[HSE06 hybrid DFT] CdHgMg2Te4 (Pm, no. 6): mean bond length at the Cd site for 6-fold coordination = 3.022 Å, mean bond length at the Hg site for 6-fold coordination = 3.004 Å
[HSE06 hybrid DFT] CaCdMg2O4 (Cmmm, no. 65): mean bond length at the Cd site for 6-fold coordination = 2.273 Å
[r2SCAN meta-GGA] CdGe2Se6Sn3 (C2/m, no. 12): mean bond length at the Cd site for 6-fold coordination = 2.930 Å, mean bond length at the Ge site for 6-fold coordination = 2.936 Å
[r2SCAN meta-GGA] SrCd2C3N6 (C2/m): mean bond length at the Cd site for 6-fold coordination = 2.392 Å, mean bond length at the Sr site for 6-fold coordination = 2.598 Å
[r2SCAN meta-GGA] Co4CdInGe4 (C2/m): mean bond length at the Cd site for 6-fold coordination = 2.603 Å, mean bond length at the In site for 6-fold coordination = 2.575 Å
[DFT (PBEsol)] Ba2C3CdN6 (C2/m, no. 12): mean bond length at the Cd site for 6-fold coordination = 2.402 Å, mean bond length at the Ba site for 6-fold coordination = 2.754 Å